Computed values

- reaction of Zr(CH3O)3Cl with CH3OH to form Zr(CH3O)4 and HCl in the gas phase: CCSD(T)//ωB97X-D3(BJ) (remark: the same calculation in ωB97M-V missed its lab check on transition metals' reaction enthalpies) enthalpy change of the reaction at 298 K 34.3 kJ mol⁻¹
- the gas-phase abstraction ZrF4 + GeH3 → ZrF3 + GeH3F: PW6B95-D3(BJ)//ωB97X-D3(BJ) (remark: the same calculation in ωB97M-V missed its lab check on transition metals' reaction enthalpies) enthalpy change of the reaction at 298 K 116.5 kJ mol⁻¹
- the gas-phase protolysis Ti(N(CH3)2)2Cl2 + HI → Ti(N(CH3)2)Cl2I + HN(CH3)2: PBE0-D3(BJ)//ωB97X-D3(BJ) (remark: the same calculation in ωB97M-V missed its lab check on transition metals' reaction enthalpies) enthalpy change of the reaction at 298 K -43.6 kJ mol⁻¹
- the gas-phase abstraction Rh(Me-amd)(CO)2 + CH3 → Rh(CH3NC(CH2)NCH3)(CO)2 + CH4, Me-amd: N,N'-dimethylacetamidinate: PW6B95-D3(BJ)//ωB97X-D3(BJ) (remark: the same calculation in ωB97M-V missed its lab check on transition metals' reaction enthalpies) enthalpy change of the reaction at 298 K -42.8 kJ mol⁻¹
- reaction of Al(CH3)F2 with HF to form AlF3 and CH4 in the gas phase: ωB97M-V//ωB97X-D3(BJ) enthalpy change of the reaction at 298 K -158.0 kJ mol⁻¹, molar Gibbs energy change on reaction at 100 °C and a pressure of 1 bar -151.0 kJ mol⁻¹, molar Gibbs energy change on reaction at 200 °C and a pressure of 1 bar -149.1 kJ mol⁻¹, molar Gibbs energy change on reaction at 300 °C and a pressure of 1 bar -147.1 kJ mol⁻¹, molar Gibbs energy change on reaction at 400 °C and a pressure of 1 bar -144.9 kJ mol⁻¹
- ligand-exchange pathway from RhH2F4 + BH3 to RhH3F3 + BH2F in the gas phase: ωB97M-V//ωB97X-D3(BJ) (remark: not checked against measurements; a species has a lower, rearranged form; a species is a high-lying quartet, not what would really form) enthalpy change of the reaction at 298 K -296.2 kJ mol⁻¹, molar Gibbs energy change on reaction at 100 °C and a pressure of 1 bar -303.5 kJ mol⁻¹, molar Gibbs energy change on reaction at 200 °C and a pressure of 1 bar -305.1 kJ mol⁻¹, molar Gibbs energy change on reaction at 300 °C and a pressure of 1 bar -306.4 kJ mol⁻¹, molar Gibbs energy change on reaction at 400 °C and a pressure of 1 bar -307.6 kJ mol⁻¹
- Ir(hfac)(CO)2 + HCl → IrH(hfac)Cl(CO)2 (gas phase, oxidative addition), hfac: hexafluoroacetylacetonate: PW6B95-D3(BJ)//ωB97X-D3(BJ) (remark: the same calculation in ωB97M-V missed its lab check on transition metals' reaction enthalpies) enthalpy change of the reaction at 298 K -31.6 kJ mol⁻¹
- insertion channel of the gas-phase SiHCl + SnCl4 reaction leading to Sn(SiHCl2)Cl3: CCSD(T)//ωB97X-D3(BJ) enthalpy change of the reaction at 298 K -229.3 kJ mol⁻¹
- reaction of GeH4 with CH3CH2OH to form GeH3OCH2CH3 and H2 in the gas phase: CCSD(T)//ωB97X-D3(BJ) enthalpy change of the reaction at 298 K -14.9 kJ mol⁻¹
- insertion channel of the gas-phase SiHCl + BBr3 reaction leading to BBr2SiHBrCl: PW6B95-D3(BJ)//ωB97X-D3(BJ) enthalpy change of the reaction at 298 K -204.5 kJ mol⁻¹
- reaction of Al(CH3)2Cl with PH3 to form Al(CH3)(PH2)Cl and CH4 in the gas phase: r2SCAN-D4//ωB97X-D3(BJ) enthalpy change of the reaction at 298 K -48.1 kJ mol⁻¹
- the gas-phase protolysis Ru(acac)2(CO)2 + HCOOH → Ru(HCOO)(acac)(CO)2 + Hacac, Hacac: acetylacetone (enol), acac: acetylacetonate: PBE0-D3(BJ)//ωB97X-D3(BJ) (remark: the same calculation in ωB97M-V missed its lab check on transition metals' reaction enthalpies) enthalpy change of the reaction at 298 K 33.7 kJ mol⁻¹